Calculated properties

| formula | space group | case | expt. | theory | remark | result |
|---|---|---|---|---|---|---|
| Ge2SbScSe5 | - | sheet | - | DFT (LDA) | doubtful | CBM depth below vacuum 4.3 eV |
| orthorhombic Co6NiPd | Pmm2 | periodic 1/1 multilayer | - | SevenNet-l3i5 (machine-learned potential) | - | G_VRH 74.13 GPa; VRH-averaged elastic modulus E 196.4 GPa; Hill-averaged Poisson ratio 0.325; longitudinal wave speed cL in a polycrystal 5.526 km/s; shear sound speed (polycrystalline) 2.816 km/s; θD^el 416.0 K |
| orthorhombic Mg2Zn2S3Te | Pmm2 | - | - | PET-MAD-S 1.6+D3(BJ) (machine-learned potential) | - | atomic volume 23 Å³/atom |
| trigonal IrNiPtCu3 | P3m1 | periodic 1/1 multilayer | - | DFT-PBE | - | magnetic moment per atom 0.2 μB/atom |
| hcp lithium | - | - | a = 3.111 Å (hexagonal), density 0.544 g/cm³ (hcp, 78 K, X-ray diffraction) | DFT-PBEsol | - | a-axis lattice constant 3.047 Å; lattice constant c 4.991 Å; density ρ 0.574 g/cm^3; mean nearest-neighbour (NN) spacing 3.047 Å; mean separation ⟨d⟩ between lithium and its 12 closest neighbors 3.050 Å |
| gallium selenide | - | 2D sheet, bilayer, one layer rotated by 180°, Se directly above Ga | - | rVV10 | - | ionization energy 5.6 eV |
| monoclinic Co2PtCu | P2/m | - | - | DFT-r2SCAN | - | magnetic moment per atom 1.0 μB/atom |
| LiBiTi2O6 | R3 | - | - | DFT-r2SCAN | - | atomic volume 11 Å³/atom |